Simulation summary

orthorhombic HfZrO2Se2 [Pmm2, orthorhombic] | PBEsol | bulk modulus: 100 GPa
triclinic C6H22Br4N2Sn [P-1, triclinic] | PET-MAD-S 1.6+D3(BJ) (machine-learned potential) | bulk modulus: 12 GPa
Ag5Cu2 [I4/mmm] | PBEsol | bulk modulus: 130 GPa
monoclinic C7H7NO2Se4 [P2_1/c, monoclinic] | rVV10 | bulk modulus: 16 GPa
MnPd3Ni12 [P4/mmm] | r²SCAN | bulk modulus: 200 GPa
monoclinic Mo2Ni7 intermetallic [C2/m, monoclinic] | SevenNet-l3i5 (machine-learned potential) | bulk modulus: 205 GPa
rhombohedral AgMnTe2 (silver manganese telluride) [R3m, rhombohedral] | SevenNet-l3i5 (machine-learned potential) (remark: not the ground state) | bulk modulus: 48 GPa
KTlI2 [R-3m] | PBEsol | bulk modulus: 15 GPa
trigonal ZnSnCl6 (zinc tin chloride) [P312, trigonal] | MACE-MPA-0 (machine-learned potential) | bulk modulus: 30 GPa
monoclinic YScTl2S4 (yttrium scandium thallium sulfide) [P2/m, monoclinic] | r²SCAN | bulk modulus: 53 GPa
monoclinic In3Y4Fe2 intermetallic [P2/m, monoclinic] | r²SCAN | bulk modulus: 62 GPa
cubic CsGaCl3 (cesium gallium chloride) [Pm-3m, cubic], initial structure: P1 | SevenNet-0 (machine-learned potential) | bulk modulus: 27 GPa
orthorhombic Ni3AgCuGa3 intermetallic [Pmm2, orthorhombic] | SevenNet-0 (machine-learned potential) | bulk modulus: 122 GPa
TiCoNi2 [P4/mmm], on the lattice of TiNi2Pd | SevenNet-0 (machine-learned potential) (remark: doubtful: it relaxed to a cell whose proportions differ from the given one's by over 8%) | bulk modulus: 141 GPa
InAlSbAs [P3m1] | PBEsol | bulk modulus: 54 GPa
orthorhombic Sc4CSeS2 [Imma, orthorhombic], Imma configuration, 62% heteroatomic pairs | PBEsol | bulk modulus: 111 GPa